Computed values

ZnCdO₂ [P4̄m2, no. 115], zinc-site magnesium (Mg_{Zn}), 1-in-8 replacement by PBE+D3(BJ) -> calculated HOMO-LUMO energy gap ΔE_HL 0.116 eV
Sb₂SSeTe [P1̄, no. 2], sulfur-site bromine (Br_{S}), 1-in-6 replacement by r2SCAN+rVV10 -> calculated HOMO-LUMO energy gap ΔE_HL 0.000 eV
Sn₃Ge₃N₈ [P6̄, no. 174], neutral tin vacancy (V_{Sn}), simulation box of 28 atoms by PBEsol -> calculated HOMO-LUMO energy gap ΔE_HL 0.017 eV
α-CdSO₄, cadmium-site copper (Cu_{Cd}), 1-in-4 replacement by r2SCANh -> calculated HOMO-LUMO energy gap ΔE_HL 2.351 eV, net spin magnetic moment per cell 1 Bohr magnetons, largest local spin magnetic moment μ_spin 0.770 Bohr magnetons
Cd₈Se₅Te₃ [Cm, no. 8] by PBEsol -> calculated HOMO-LUMO energy gap ΔE_HL 0.146 eV
Ge₄SSeTe₂ [Pm, no. 6], neutral germanium vacancy (V_{Ge}) (next to 1 Se and 2 Te), simulation box of 32 atoms by PW91 -> calculated HOMO-LUMO energy gap ΔE_HL 0.000 eV
Ga₄In₂PAs₅ [Pm, no. 6], indium-site titanium (Ti_{In}) (next to 2 As and 2 P), 1-in-4 replacement by HSE06 -> calculated HOMO-LUMO energy gap ΔE_HL 0.951 eV, net spin magnetic moment per cell 1 Bohr magnetons, largest local spin magnetic moment μ_spin 0.887 Bohr magnetons
Hg5SSe2Te2 [Cm], Ga substituting for Hg (next to 3 Se and 1 Te), 1 in 15 by PBEsol -> calculated HOMO-LUMO energy gap ΔE_HL 0.000 eV
GaInS₃ [R32, no. 155], neutral gallium on the indium site (Ga_{In}), simulation box of 30 atoms by HSE06@PBE (remark: doubtful) -> calculated HOMO-LUMO energy gap ΔE_HL 0.916 eV
MnSe₂O₆ [P2₁/c, no. 14], selenium-site antimony (Sb_{Se}), doped with 12.5% antimony by WC -> calculated HOMO-LUMO energy gap ΔE_HL 0.419 eV
Sn₄Pb₂S₃Se₃ [Pm, no. 6] by AM05 (remark: doubtful: the k-points may have missed a band edge, or a crossing of bands) -> calculated HOMO-LUMO energy gap ΔE_HL 0.034 eV
CuNaSe [Cmme, no. 67], neutral sodium vacancy (V_{Na}), 24-atom simulation cell, +0.8% equibiaxial strain parallel to (110) by LDA -> calculated HOMO-LUMO energy gap ΔE_HL 0.000 eV